DFT results

compound & space group & theory & result \\
\hline
V2NiRh & I4/mmm & r2SCAN meta-GGA & minimum nickel–rhodium bond distance d_min 2.60 Å; nearest-neighbour V–V distance 2.60 Å \\
CePd₂Zn₃ & P6/mmm, No. 191 & r2SCAN meta-GGA & magnetization 0.15 T; DOS spin polarization at EF 20 % \\